formula  symmetry  system  functional  result
Br1 Mg2 P1  No. 156  -3.6% biaxial (0001) strain at constant perpendicular cell length  SevenNet-l3i5 (machine-learned potential)  frequency of the lowest Γ-point optical mode (negative values denote imaginary frequencies) 79.80 1/cm
Ca2MgPdCd  Imm2  -  PET-OMat-S (machine-learned potential)  frequency of the lowest Γ-point optical mode (negative values denote imaginary frequencies) 63.75 1/cm
lanthanum yttrium sulfide (LaYS3)  No. 156  ε = +1% along [11-20], all other strain components zero  PBEsol  frequency of the lowest Γ-point optical mode (negative values denote imaginary frequencies) 82.23 1/cm
Al1 B1 N2  No. 156  -  LDA  frequency of the lowest Γ-point optical mode (negative values denote imaginary frequencies) 306.3 1/cm; one-third of the trace of the high-frequency dielectric tensor 4.841